We ran rev-vdW-DF2 on monoclinic WSnSe₄ (No. 10) (at 2 GPa) and found that its largest W–ligand distance in the first coordination shell is 2.566 Å and its relative volume variation is -4.678 %.
We ran PBEsol on W3Mo2 (Fmmm) (+2% biaxial strain in the (001) plane) and found that its largest W–ligand distance in the first coordination shell is 2.779 Å and its strain perpendicular to the (001) plane is -1.689 %.
When orthorhombic WTiO₄ (No. 65) (+1.2% biaxial strain in the (001) plane) is calculated with PBE, the largest W–ligand distance in the first coordination shell is 2.033 Å and the strain perpendicular to the (001) plane is -0.962 %.
We ran PBEsol on orthorhombic WNbO₄ (No. 65) (+1.2% biaxial strain in the (001) plane) and found that its largest W–ligand distance in the first coordination shell is 2.040 Å and its strain perpendicular to the (001) plane is -0.858 %.